First-principles data

Task: estimate the r2SCAN+rVV10 result for one Kr atom in a-Nb2O5 (site of lowest insertion energy in one supercell, nearest atom of the unperturbed glass 2.6 Å from its center, tightest contact Kr–O 2.81 Å, thermal motion neglected) (remark: a learned potential made the glass).
Answer: Kr Bader charge 0.02 e, largest atomic displacement u_max (glass atoms only) 0.25 angstrom and host strain energy 0.24 eV